| Formula | Symmetry | Method | Remark | Formation energy referenced to the C2/m phases of InPd$_{2}$SnBi and InPd$_{2}$SbBi [meV per atom] |
|---|---|---|---|---|
| In$_{2}$Pd$_{4}$SnSbBi$_{2}$ | Cm | LDA | doubtful: it includes the strain energy of another functional's geometry | -0.168 |